Simulation summary

Wulff shape of non-polar orthorhombic (Pbcn) ZrO2, with water at a chemical potential of -1.5 eV from a free molecule's energy at 0 K, built from the faces (001), (010), (011), (100), (101), (110), (111) by r²SCAN+rVV10 (remark: not checked against measurements; the Pbcn crystal isn't quite a minimum) => area share of the (110) faces 27 %, area share of the (010) faces 4 %, area share of the (011) faces 1 %